Calculated properties

Q: What does r2SCAN give for Cu6CmO8Cl (No. 225)?
A: The site moments (Cm) is 5.99 μB.

Q: What does r²SCAN+U give for As1 Mn1 O6 Pt1 (No. 15)?
A: The site moments (Mn) is 3.58 μB.

Q: What does r²SCAN+U give for Fe2 O9 Sr3 Ti1 (No. 164)?
A: The site moments (Fe) is 3.48 μB and the site moments (Ti) is 0.06 μB.

Task: estimate the r2SCAN result for Ba3 Bi1 O6 (No. 148).
Answer: site moments (O) 0.16 μB

Q: What does r2SCAN give for Ba2CePaO6 (Fm-3m)?
A: The site moments (Ce) is 0.88 μB.

Q: What does r²SCAN+rVV10 give for Cr2 K2 Te6 U1 (No. 12)?
A: The site moments (Cr) is 3.20 μB and the site moments (U) is 2.20 μB.

Task: estimate the r2SCAN result for B2 Cl1 O4 Yb1 (No. 2).
Answer: site moments (Yb) 0.90 μB and site moments (Cl) 0.06 μB

Task: estimate the r²SCAN+U result for Co1 Cu2 O6 Te1 (No. 15).
Answer: site moments (Cu) -0.62 μB and site moments (Co) 2.48 μB

Q: What does r2SCAN give for Ra2LuIrO6 (Fm-3m)?
A: The site moments (Ir) is 0.83 μB and the site moments (O) is 0.13 μB.

Task: estimate the r²SCAN+U result for Gd2 Ni1 O6 Pt1 (No. 14).
Answer: site moments (Ni) 1.66 μB and site moments (Pt) 0.05 μB

Task: estimate the r2SCAN result for Fe2NiCu (Pmmm).
Answer: site moments (Fe) 2.92 μB, site moments (Ni) 0.80 μB and site moments (Cu) 0.10 μB

Q: What does r2SCAN give for Co4Rh (I4/m)?
A: The site moments (Co) is 2.05 μB and the site moments (Rh) is 0.89 μB.

Task: estimate the r2SCAN result for Pd1 Pt2 Rh1 (No. 166).
Answer: site moments (Rh) 1.12 μB, site moments (Pd) 0.36 μB and site moments (Pt) 0.43 μB

Task: estimate the r2SCAN result for BaIrF6 (R-3).
Answer: site moments (Ir) 0.51 μB

Q: What does r2SCAN give for Cu6MgOF11 (P1)?
A: The site moments (O) is 0.32 μB.

Q: What does r2SCAN give for ZrFe4Zn (F-43m)?
A: The site moments (Zr) is -0.64 μB, the site moments (Fe) is 2.49 μB and the site moments (Zn) is -0.12 μB.

Task: estimate the r2SCAN result for K4Sc3PaS8 (R-3m).
Answer: site moments (Sc) 0.09 μB and site moments (Pa) 1.00 μB

Q: What does r²SCAN+U give for Mg2 Nb2 Ni1 O8 (No. 15)?
A: The site moments (Ni) is 1.71 μB.

Task: estimate the r2SCAN result for Fe6 Ir1 Ni1 (No. 65).
Answer: site moments (Ni) 1.10 μB and site moments (Ir) 0.83 μB

Q: What does r²SCAN+rVV10 give for C22H18CuN2O18Yb2 (No. 2)?
A: The site moments (N) is -0.05 μB, the site moments (Yb) is 0.92 μB and the site moments (Cu) is -0.64 μB.

Q: What does r2SCAN give for Ni1 Pt4 V1 (No. 65)?
A: The site moments (Ni) is 0.69 μB.

Q: What does r2SCAN give for As4 Fe5 (No. 87)?
A: The site moments (As) is -0.06 μB.

Task: estimate the r2SCAN result for Al8 Mn4 U1 (No. 139).
Answer: site moments (U) -2.45 μB and site moments (Mn) 2.86 μB

Task: estimate the r2SCAN result for O12 Pa1 Pu6 (No. 148).
Answer: site moments (Pa) 0.08 μB and site moments (Pu) 4.21 μB